DFT results

Task: estimate the HSE06 result for Ba2PbWO6 (space group No. 12).
Answer: formation energy -2.33 eV per atom

Task: estimate the HSE06 result for ScVN2 (space group No. 166).
Answer: calculated band gap 1.09 eV

Q: What does r2SCAN give for Ba2EuTaO6 (space group No. 225)?
A: The formation energy is -3.26 eV per atom.

Task: estimate the r2SCAN+U result for Co2CrTaO6 (space group No. 146).
Answer: lead of parallel spins with both orders on one structure -28.8 meV per magnetic atom, change of the lead of parallel spins for each 1% more volume 1.51 meV per magnetic atom, excess volume of parallel spins over the opposed order 0.32 % and size of the moments with parallel spins over that in the opposed order 1.01